Calculated properties

Crystal, Space group, System, Method, Remark, Result
additional molybdenum atom in the amorphous Si₄O₅N₂ matrix, -, averaged over cells with only the lowest-energy site of each counted, PBEsol on r2SCAN geometries, not checked against measurements; a learned potential made the glass; inside a band, transition level above valence band (+3/+2) -0.07 eV
monoclinic HfO2, P21/c, "Se on O's site, on the O site with 3 Hf neighbours at a mean 2.08 Å, net spin 0 μB at charge 0 and 1 μB at charge -1", HISS, this method missed its lab check, transition level above valence band (0/-1) 6.28 eV; transition level below conduction band (0/-1) 0.30 eV
CuAu-I ordered InGaAs2, P-4m2, "vacancy of In, an ordered alloy, in its lowest form at each charge", r2SCAN meta-GGA, one charge would lose its carrier to a band; not checked against measurements, transition level above valence band (-1/-2) 0.33 eV; pressure coefficient of the transition level's height above the valence band (-1/-2) 2 meV/GPa; pressure coefficient of the transition level's depth below the conduction band (-1/-2) 94 meV/GPa
Sb_Se in free-standing monolayer InSe, -, -, r2SCAN+rVV10 + spin-orbit coupling, such values missed their lab check, transition level above valence band (+1/0) -0.08 eV; transition level below conduction band (+1/0) 2.13 eV; transition level relative to the vacuum level (+1/0) -6.32 eV; transition level above valence band (0/-1) 0.87 eV; transition level below conduction band (0/-1) 1.18 eV; transition level relative to the vacuum level (0/-1) -5.37 eV
Os on Mo's site in free-standing monolayer 2H-MoSe2, -, -, HSE06 hybrid DFT, a charge is only barely stable; such values missed their lab check, transition level above valence band (+2/+1) 0.05 eV; transition level below conduction band (+2/+1) 1.93 eV; transition level relative to the vacuum level (+2/+1) -5.67 eV
monolayer penta-PdS₂ (free-standing) containing Ni_Pd, -, -, r2SCAN+rVV10, such values missed their lab check, transition level above valence band (0/-1) 1.83 eV; transition level below conduction band (0/-1) -0.39 eV; transition level relative to the vacuum level (0/-1) -3.92 eV
YAG (Y₃Al₅O₁₂), Ia3̄d, zirconium atom occupying an yttrium lattice site, DD-RSH-CAM, less sure for a partly filled d or f shell; the carriers may be the host's own; a charge may not be stable; the host's gap may be too wide; this method missed its lab check, transition level above valence band (0/-1) 7.56 eV; transition level below conduction band (0/-1) 0.53 eV
Sb adatom defect on a suspended 1T-ZrSe₂ monolayer, -, -, HSE06 hybrid DFT, depends on the cell's size; such values missed their lab check, transition level above valence band (0/-1) 1.07 eV; transition level below conduction band (0/-1) 0.13 eV; transition level relative to the vacuum level (0/-1) -5.10 eV
zinc blende BN, -, cobalt interstitial, r2SCAN with HSE06 band edges, a lower state may be missing; less sure for a partly filled d or f shell; the host's gap may be too narrow, transition level above valence band (+1/0) 3.64 eV; transition level below conduction band (+1/0) 2.15 eV; transition level above valence band (0/-1) 3.90 eV; transition level below conduction band (0/-1) 1.89 eV
α-Al₂O₃, R3̄c, "cadmium atom occupying an aluminum lattice site, most stable geometry for each charge state", HSE06 hybrid DFT, not checked against measurements, transition level above valence band (+1/0) 0.96 eV; pressure coefficient of the transition level's height above the valence band (+1/0) 3 meV/GPa; pressure coefficient of the transition level's depth below the conduction band (+1/0) 49 meV/GPa
cubic SrTiO₃, -, zinc atom occupying a strontium lattice site, DD-RSH-CAM, the carriers may be the host's own; a charge may not be stable, transition level above valence band (+2/0) 1.34 eV; transition level below conduction band (+2/0) 2.92 eV
B-Ta2O5, C2/c, Rh on Ta's site, r2SCAN with HSE06 band edges, less sure for a partly filled d or f shell; the host's gap is unsure, transition level above valence band (+1/0) 1.31 eV; transition level below conduction band (+1/0) 3.43 eV; transition level above valence band (0/-1) 1.86 eV; transition level below conduction band (0/-1) 2.88 eV; transition level above valence band (-1/-2) 2.16 eV; transition level below conduction band (-1/-2) 2.58 eV
3C-SiC, -, silver atom occupying a silicon lattice site, HSE06 hybrid DFT, less sure for a partly filled d or f shell; a charge may not be stable, transition level above valence band (-1/-2) 2.09 eV; transition level below conduction band (-1/-2) 0.14 eV
beta-Si₃N₄, -, "sulfur atom occupying a nitrogen lattice site, 3-fold Si-coordinated N site, mean distance 1.73 Å, total magnetic moment 0 μB for q = +1 and 1 μB for q = 0", r2SCAN meta-GGA, one charge is never the lowest (negative U); this method missed its lab check, transition level above valence band (+1/0) 3.46 eV; transition level below conduction band (+1/0) 1.52 eV
N_Si in free-standing monolayer MoSi₂N₄, -, -, HSE06 hybrid DFT, an unsure charge correction; such values missed their lab check, transition level above valence band (-1/-2) 2.54 eV; transition level below conduction band (-1/-2) -0.26 eV; transition level relative to the vacuum level (-1/-2) -3.25 eV
zinc blende GeSi, F4̄3m, fluorine atom occupying a germanium lattice site, HSE06 hybrid DFT, -, transition level above valence band (+1/0) 0.18 eV; transition level below conduction band (+1/0) 0.91 eV; transition level above valence band (0/-1) 0.54 eV; transition level below conduction band (0/-1) 0.55 eV
wurtzite AlN, -, "antimony atom occupying a nitrogen lattice site, most stable geometry for each charge state", r2SCAN meta-GGA, not checked against measurements, transition level above valence band (+1/0) 1.53 eV; pressure coefficient of the transition level's height above the valence band (+1/0) 10 meV/GPa; pressure coefficient of the transition level's depth below the conduction band (+1/0) 32 meV/GPa
B3 AlSb, -, molybdenum interstitial, r2SCAN+rVV10 with HSE06 band edges, "a lower state may be missing; spin-orbit coupling matters here, and is left out; less sure for a partly filled d or f shell; a charge may not be stable", transition level above valence band (+2/+1) 0.16 eV; transition level below conduction band (+2/+1) 1.60 eV
β-MoSi₂, -, iron interstitial, DD-RSH-CAM, an unsure finite-size correction; a lower state may be missing; may be too deep; less sure for a partly filled d or f shell; a charge may not be stable; this method missed its lab check, transition level above valence band (0/-1) 0.25 eV; transition level below conduction band (0/-1) 0.11 eV
β-Ga2O3, C2/m, "Cu on Ga's site, on the Ga site with 6 O neighbours at a mean 2.00 Å, net spin 3 μB at charge +1 and 2 μB at charge 0", DD-r2SCAN, -, transition level above valence band (+1/0) 0.99 eV; transition level below conduction band (+1/0) 4.55 eV
adatom of Se on the Se face on free-standing monolayer MoSSe (Janus 2H), -, -, r2SCAN+rVV10 + spin-orbit coupling, such values missed their lab check, transition level above valence band (0/-1) 1.91 eV; transition level below conduction band (0/-1) -0.31 eV; transition level relative to the vacuum level (0/-1) -3.91 eV
zinc-blende ZnSe, F-43m, Ru on Zn's site, HSE06 hybrid DFT, less sure for a partly filled d or f shell; the host's gap may be too narrow, transition level above valence band (+2/+1) 0.32 eV; transition level below conduction band (+2/+1) 2.10 eV; transition level above valence band (+1/0) 0.96 eV; transition level below conduction band (+1/0) 1.46 eV; transition level above valence band (0/-1) 1.67 eV; transition level below conduction band (0/-1) 0.76 eV
Mo atom dissolved interstitially in amorphous SiBCN with 8% H content, -, averaged over cells with only the lowest-energy site of each counted, HSE06 on r2SCAN geometries, not checked against measurements; the glass is a bond-switching model; the guest binds to a flaw of the glass in some cells, transition level above valence band (+1/0) 1.25 eV
tetragonal PbTiO₃, P4mm, carbon interstitial, G0W0 from r2SCAN + r2SCAN relaxation energies, a lower state may be missing; the host's gap is unsure; not converged with the cell's size; not checked against measurements, transition level above valence band (0/-1) 2.60 eV; transition level above valence band (-1/-2) 2.67 eV